DFT results

Task: estimate the ωB97M-V//ωB97X-D3(BJ) result for the gas-phase dissociation thd⁻ → (CH3)3CCCHC(O)C(CH3)3⁻ + O (parent molecule: the neutral radical of the 2,2,6,6-tetramethyl-3,5-heptanedionato ligand) (remark: not checked against measurements).
Answer: dissociation energy at 0 K 6.68 eV

Task: estimate the HSE06-D3(BJ)//r2SCAN+rVV10 result for the reaction O-H* + MoCl5 → O-MoCl4* + HCl at a full inhibitor layer of butylphosphonic acid (bound by BuPO3H2 + OH* → PC4H10O3* + H2O; 3.3 per nm²) on amorphous HfO2 with 6.7 OH/nm² (1.19 nm² cell) (remark: not checked against measurements; one patch of a glass that a learned potential made).
Answer: reaction energy (from the separated reactants to the adsorbed products) -0.64 eV

Task: estimate the B3LYP-D4/C-PCM with 12 explicit outer waters result for the [Zn(C2HO4)(H2O)4]⁺ cation in water (octahedral, singlet, ligand bound by 2 carboxyl O, protonated at carboxyl O; ligand, in any protonation state: oxalate).
Answer: mean bond length from Zn to the ligand's carboxyl O 2.169 Å, mean bond length from Zn to water 2.117 Å, number of hydrogen bonds donated to the outer waters 8 and number of hydrogen bonds accepted from the outer waters 4

Task: estimate the rev-vdW-DF2 result for Al(iPr-amd)(CH3) on the Al/Ni-terminated NiAl(110) surface (iPr-amd: N,N'-diisopropylacetamidinate).
Answer: net Bader charge on the adsorbate 0.43 e, work function change on adsorption (one adsorbate per 1.64 nm²) -1.02 eV and highest harmonic wavenumber of the adsorbate 3037 cm-1